With PBE0-D3(BJ) on r²SCAN+rVV10 geometries, we obtain for the reaction Al-O + H2O → Al-OH + H-O of one molecule with one Al-O bond in amorphous phase of LaAlO<sub>3</sub> (at one 1.71 Å bond picked for a low transition state, with the attacked Al bonded to 4 O, and the leaving O to 1 Al and 2 La at angles of 128° and 130° to the bond) (remark: a learned potential made the glass) a calculated band gap E<sub>g</sub> at Γ of the pristine host (no molecule present) of 5.87 eV and a calculated supercell band gap at Γ with the unreacted molecule nearby of 5.74 eV. With HSE, we obtain for substitutional Sn on the Nb site in ζ-Nb<sub>2</sub>O<sub>5</sub> (with the pure elements as reservoirs) (remark: a hybrid suits this metal reservoir poorly; not checked against measurements) a ΔE<sub>f</sub>(q = +1) with the Fermi energy at the VBM of 4.95 eV.